At the r2SCAN+rVV10 level, a neutral Sb atom on N's site in clean GaN(0001) with a 2×2 Ga-adatom reconstruction (1.05 nm² cell) shows an average Sb–host bond length for Sb in the sixth atomic layer of 2.53 Å.